Computed values

glassy InGaZnO4, O atom (of a hydroxyl; neighbours Ga at 1.90 Å (which has 4 O), In at 2.17 Å (5 O); H at 0.981 Å; 0.98 Å from the defect) at interstitial H (charge +1; as a hydroxyl; nearest metals Ga at 2.5 Å, Ga at 2.6 Å, In at 2.6 Å, Ga at 2.9 Å and Zn at 3.1 Å), 1 eV smearing, energy calibration from the experimental ZnO peak position / LAK with a full core hole on r²SCAN geometries (remark: not checked against measurements; a learned potential made the glass) / peak cross-section of the O K-edge absorption (the only peak) 1.30 Mb
La,Nb-codoped polar orthorhombic HfO2 (Pca2₁) with 12.5% La and 12.5% Nb on the cation sites, zero stress, single Hf24La4Nb4O64 SQS, homogeneous polarization switching via the tetragonal phase / DFT-PBEsol (remark: not checked against measurements) / switching barrier 26.2 meV per formula unit / energy of the reversed state relative to the start, with the dopants left in place -8.7 meV per formula unit / spontaneous polarization (half the charge switched along c) 50.1 μC/cm²
2L HfS2 with antiparallel AbC-AcB stacking order, P⊥ = 8 GPa, sites bottom → top, anions uppercase / HSE06 on r²SCAN+rVV10 geometries (remark: not checked against measurements) / mean electrostatic potential at the upper layer's atoms minus the lower's -19.3 mV
tetragonal (P42/nmc) Hf0.5Zr0.5O2 with Nb on 12.5% of the cation sites and N on 6.25% of the anion sites, stress-free, one quasi-random Hf14Zr14Nb4O60N4 cell / r²SCAN+rVV10 / volume per cation site 33.44 Å³
amorphous HfO2 surface with an OH density of 6.7 nm⁻², full inhibitor layer of aniline (bound by aniline + OH* → C6H6N* + H2O), 4.2 molecules per nm² in a 1.19 nm² surface cell / r²SCAN+rVV10 (remark: one patch of a glass that a learned potential made; the full layer is unfavourable at 200 °C and 100 Pa) / highest occupied level of the slab (relative to vacuum) -4.64 eV / lowest unoccupied level of the slab (relative to vacuum) -1.80 eV
monoclinic (P21/c) ZrO2 with La on 6.25% of the cation sites, Ce on 3.12% of the cation sites and compensating vacancies on 1.56% of the O sites, stress-free, one quasi-random Zr29La2CeO63 cell / DFT-PBEsol (remark: not checked against measurements) / shortest edge of the pseudocubic cell 5.164 Å / middle edge of the pseudocubic cell 5.253 Å / longest edge of the pseudocubic cell 5.307 Å
antifluorite diiridium phosphide, after r2SCAN structural relaxation / r²SCAN + Boltzmann transport with a constant mean free path (remark: this method missed its lab check; the lattice has imaginary phonons at 295 K in one or more functionals) / apparent carrier density from the size of the mean Hall coefficient at 295 K 2.77 ×10²² cm⁻³ / Hall mobility at 295 K per nm of mean free path 2.45 cm²/(V s)
Os2Al3 (I4/mmm, tetragonal), point defect v(Al), Wyckoff multiplicity 2, site symmetry 4/mmm / r²SCAN + dilute-defect thermodynamics (remark: this method missed its lab check on diffusion in compounds; uses lower magnetic states in which it wasn't relaxed) / effective (Arrhenius) formation energy at 300 °C (stoichiometric crystal) 3.92 eV / effective (Arrhenius) formation energy at 300 °C (0.2 at.% excess Al) 4.46 eV / effective (Arrhenius) formation energy at 300 °C (0.2 at.% excess Os) 3.39 eV